Simulation summary

PBE0-D3(BJ)//ωB97X-D3(BJ) (ωB97X-V for some structures) run on reactant complex of the gas-phase oxidative addition Ru(PhEt) + CH3CH2I → Ru(C2H5)(PhEt)I, triplet; PhEt: ethylbenzene (remark: not checked against measurements) finished: relative enthalpy ΔH at 298 K (isolated reactants taken as zero) = -98.1 kJ mol⁻¹
ωB97M-V//ωB97X-D3(BJ) run on an intermediate of the gas-phase protolysis SiH3N(CH3)2 + HI → SiH3I + HN(CH3)2, singlet, whose only reacting bonds are the old Si-N and the new H-N (remark: not checked against measurements) finished: relative enthalpy ΔH at 298 K (isolated reactants taken as zero) = -37.1 kJ mol⁻¹
r2SCAN-D4//ωB97X-D3(BJ) run on reactant complex of the gas-phase reaction MoCp2 + Si(NH2)4 → MoH(NHSi(NH2)3)Cp2, triplet; second reactant: a molecular model of an amino group; surface modeled: silicon nitride (remark: not checked against measurements) finished: relative enthalpy ΔH at 298 K (isolated reactants taken as zero) = -23.1 kJ mol⁻¹
ωB97M-V//ωB97X-D3(BJ) run on precursor complex in the gas-phase ligand metathesis of TiF₄ with Al(CH₃)₂Cl giving TiClF₃ and Al(CH₃)₂F, spin multiplicity 1 (remark: not checked against measurements) finished: relative enthalpy ΔH at 298 K (isolated reactants taken as zero) = -48.9 kJ mol⁻¹
ωB97M-V//ωB97X-D3(BJ) run on pre-reactive complex for the protonolysis reaction WCl₅ + N₂H₄ → W(NH₂NH)Cl₄ + HCl in the gas phase, spin-1/2 state (remark: not checked against measurements; strong spin-orbit coupling is left out) finished: relative enthalpy ΔH at 298 K (isolated reactants taken as zero) = -128.3 kJ mol⁻¹
ωB97M-V//ωB97X-D3(BJ) run on the product complex of the gas-phase silylation AlCl3 + SiH4 → Al(SiH3)Cl2 + HCl, singlet (remark: not checked against measurements) finished: relative enthalpy ΔH at 298 K (isolated reactants taken as zero) = 114.9 kJ mol⁻¹
r2SCAN-D4//ωB97X-D3(BJ) run on reactant complex for gas-phase abstraction from IrH(CO)₄ by OH to give Ir(CO)₄ and H₂O, spin-1/2 state (remark: not checked against measurements; strong spin-orbit coupling is left out) finished: relative enthalpy ΔH at 298 K (isolated reactants taken as zero) = -53.5 kJ mol⁻¹
r2SCAN-D4//ωB97X-D3(BJ) run on pre-reactive complex for the protonolysis reaction MoO₂Br₂ + CH₃OH → MoO₂(CH₃O)Br + HBr in the gas phase, spin multiplicity 1 (remark: not checked against measurements) finished: relative enthalpy ΔH at 298 K (isolated reactants taken as zero) = -41.3 kJ mol⁻¹
PBE0-D3(BJ)//ωB97X-D3(BJ) run on reactant complex of the gas-phase reaction Hf(CH3O)3Cp + SiH(NH2)3 → HfH(CH3O)2Cp + Si(NH2)3(OCH3), singlet; second reactant: a molecular model of a hydride on nitride; surface modeled: silicon nitride (remark: not checked against measurements) finished: relative enthalpy ΔH at 298 K (isolated reactants taken as zero) = -39.8 kJ mol⁻¹
r2SCAN-D4//ωB97X-D3(BJ) run on reactant complex of the gas-phase reaction Al(CH3CH(CH3)O)(CH3)2 + Si(OH)2(OSiH3)2 → Al(OSi(OH)(OSiH3)2)(CH3CH(CH3)O)(CH3) + CH4, singlet; second reactant: a molecular model of a geminal silanol; surface modeled: silica (remark: not checked against measurements) finished: relative enthalpy ΔH at 298 K (isolated reactants taken as zero) = -106.6 kJ mol⁻¹
PW6B95-D3(BJ)//ωB97X-D3(BJ) run on pre-reaction complex of the gas-phase silylation ScBr₃ + Si₂H₆ → Sc(SiH₃)Br₂ + SiH₃Br, spin multiplicity 1 (remark: not checked against measurements) finished: relative enthalpy ΔH at 298 K (isolated reactants taken as zero) = -53.9 kJ mol⁻¹
PBE0-D3(BJ)//ωB97X-D3(BJ) run on the reactant complex of the gas-phase reaction MoH2Cp2 + SiH3OSiOSiH3 → MoH(SiH(OSiH3)2)Cp2, singlet; second reactant: a molecular model of a twofold Si, which is a silylene; surface modeled: silica (remark: not checked against measurements) finished: relative enthalpy ΔH at 298 K (isolated reactants taken as zero) = -50.7 kJ mol⁻¹
ωB97M-V//ωB97X-D3(BJ) run on the reactant complex of the gas-phase insertion In(CH3)3 + SiH2 → In(SiH2CH3)(CH3)2, singlet (remark: not checked against measurements) finished: relative enthalpy ΔH at 298 K (isolated reactants taken as zero) = -29.2 kJ mol⁻¹
PW6B95-D3(BJ)//ωB97X-D3(BJ) run on the product complex of the gas-phase ligand exchange Ru(Me-amd)2(CO)2 + BH3 → RuH(Me-amd)(CO)2 + BH2N(C(CH3)(NCH3))(CH3), singlet; Me-amd: N,N'-dimethylacetamidinate (remark: not checked against measurements) finished: relative enthalpy ΔH at 298 K (isolated reactants taken as zero) = -299.0 kJ mol⁻¹
r2SCAN-D4//ωB97X-D3(BJ) run on gas-phase MoOF₄·Si(OH)(OSiH₃)₃ reactant adduct prior to conversion into Mo(OSi(OSiH₃)₃)(OH)F₄, singlet; second reactant: a molecular model of a lone silanol; surface modeled: silica (remark: not checked against measurements) finished: relative enthalpy ΔH at 298 K (isolated reactants taken as zero) = -31.9 kJ mol⁻¹
ωB97M-V//ωB97X-D3(BJ) run on intermediate of the gas-phase ligand exchange ScCp3 + AlH3 → ScHCp2 + AlH2Cp, singlet, with both the reactant and the product bonds (remark: not checked against measurements) finished: relative enthalpy ΔH at 298 K (isolated reactants taken as zero) = -119.5 kJ mol⁻¹
PW6B95-D3(BJ)//ωB97X-D3(BJ) run on oxidative-addition intermediate for Co(CO)₂(NO)(g) + Si₂H₆(g) → Co(SiH₃)₂(CO)₂(NO)(g), singlet, with both the reactant and the product bonds (remark: not checked against measurements; spin-contaminated) finished: relative enthalpy ΔH at 298 K (isolated reactants taken as zero) = -49.2 kJ mol⁻¹
ωB97M-V//ωB97X-D3(BJ) run on the reactant complex of the gas-phase oxygen transfer Co(CO)2(NO) + N2O → CoO(CO)2(NO) + N2, singlet (remark: not checked against measurements; spin-contaminated) finished: relative enthalpy ΔH at 298 K (isolated reactants taken as zero) = -39.4 kJ mol⁻¹
PW6B95-D3(BJ)//ωB97X-D3(BJ) run on oxidative-addition intermediate for RuH₂(PF₃)₃(g) + H₂(g) → RuH₄(PF₃)₃(g), singlet, with both the reactant and the product bonds (remark: not checked against measurements) finished: relative enthalpy ΔH at 298 K (isolated reactants taken as zero) = -76.2 kJ mol⁻¹
ωB97M-V//ωB97X-D3(BJ) run on the product complex of the gas-phase reaction MoOF4 + Si(NH2)3 → MoF4 + Si(O)(NH2)3, doublet; second reactant: a molecular model of a K centre, which is a threefold Si with an unpaired electron; surface modeled: silicon nitride (remark: not checked against measurements) finished: relative enthalpy ΔH at 298 K (isolated reactants taken as zero) = -358.6 kJ mol⁻¹
PW6B95-D3(BJ)//ωB97X-D3(BJ) run on intermediate complex in the ligand exchange WF₆ + AlCl₃ → WClF₅ + AlCl₂F in the gas phase, singlet, with both the reactant and the product bonds (remark: not checked against measurements) finished: relative enthalpy ΔH at 298 K (isolated reactants taken as zero) = -30.2 kJ mol⁻¹
PBE0-D3(BJ)//ωB97X-D3(BJ) run on intermediate of the gas-phase ligand exchange Ni(EtCp)2 + AlH3 → NiH(EtCp) + AlH2(EtCp), total spin 1, having the pre-existing bonds as well as the new ones (remark: not checked against measurements) finished: relative enthalpy ΔH at 298 K (isolated reactants taken as zero) = -78.8 kJ mol⁻¹
r2SCAN-D4//ωB97X-D3(BJ) run on reactant-side complex (gas-phase insertion, MoOF₄ + SiCl₂ → MoO(SiCl₂F)F₃), spin multiplicity 1 (remark: not checked against measurements) finished: relative enthalpy ΔH at 298 K (isolated reactants taken as zero) = -35.6 kJ mol⁻¹
r2SCAN-D4//ωB97X-D3(BJ) run on the reactant complex of the gas-phase reaction Si(CH3)2(N(CH3)2)2 + SiF(OH)(OSiH3)2 → Si(CH3)2(N(CH3)2)(OSiF(OSiH3)2) + HN(CH3)2, singlet; second reactant: a molecular model of a silanol beside a fluoride; surface modeled: silica (remark: not checked against measurements) finished: relative enthalpy ΔH at 298 K (isolated reactants taken as zero) = -54.2 kJ mol⁻¹
PBE0-D3(BJ)//ωB97X-D3(BJ) run on reactant complex of the gas-phase ligand exchange Pt(CH3)2(cod) + AlCl3 → Pt(CH3)(cod)Cl + Al(CH3)Cl2, singlet; cod: 1,5-cyclooctadiene (remark: not checked against measurements) finished: relative enthalpy ΔH at 298 K (isolated reactants taken as zero) = -103.1 kJ mol⁻¹
ωB97M-V//ωB97X-D3(BJ) run on pre-reactive complex for the protonolysis reaction TaCl₅ + H₂O₂ → Ta(OOH)Cl₄ + HCl in the gas phase, spin multiplicity 1 (remark: not checked against measurements) finished: relative enthalpy ΔH at 298 K (isolated reactants taken as zero) = -69.1 kJ mol⁻¹
ωB97M-V//ωB97X-D3(BJ) run on pre-reaction complex of the gas-phase oxidative addition PtCl₂(CO) + CH₃CH₂I → Pt(C₂H₅)Cl₂I(CO), spin multiplicity 1 (remark: not checked against measurements) finished: relative enthalpy ΔH at 298 K (isolated reactants taken as zero) = -132.7 kJ mol⁻¹
ωB97M-V//ωB97X-D3(BJ) run on reactant complex of the gas-phase oxidative addition Rh(acac) + SiH2Cl2 → RhH(SiHCl2)(acac), triplet; acac: acetylacetonate (remark: not checked against measurements; a ground state's spin is unsure) finished: relative enthalpy ΔH at 298 K (isolated reactants taken as zero) = -70.5 kJ mol⁻¹
PBE0-D3(BJ)//ωB97X-D3(BJ) run on the reactant complex of the gas-phase insertion Al(CH3CH(CH3)O)(CH3)2 + SiCl2 → Al(CH3CH(CH3)O)(SiCl2CH3)(CH3), singlet (remark: not checked against measurements) finished: relative enthalpy ΔH at 298 K (isolated reactants taken as zero) = -73.9 kJ mol⁻¹
ωB97M-V//ωB97X-D3(BJ) run on the product complex of the gas-phase abstraction TaBr5 + CH3 → TaBr4 + CH3Br, doublet (remark: not checked against measurements; strong spin-orbit coupling is left out) finished: relative enthalpy ΔH at 298 K (isolated reactants taken as zero) = -74.5 kJ mol⁻¹
PW6B95-D3(BJ)//ωB97X-D3(BJ) run on reactant complex of the gas-phase abstraction Ru(EtCp)(dmpd) + H → Ru(cyclo[C(CH2CH2)CHCHCHCH])(dmpd) + H2, doublet; dmpd: 2,4-dimethylpentadienyl (remark: not checked against measurements) finished: relative enthalpy ΔH at 298 K (isolated reactants taken as zero) = -74.6 kJ mol⁻¹
r2SCAN-D4//ωB97X-D3(BJ) run on prereactive complex for MoO₂Br₂(g) + Si(OH)(NH₂)₃(g) → MoO(OSi(NH₂)₃)(OH)Br₂(g), singlet; second reactant: a molecular model of a silanol on nitride; surface modeled: silicon nitride (remark: not checked against measurements) finished: relative enthalpy ΔH at 298 K (isolated reactants taken as zero) = -78.5 kJ mol⁻¹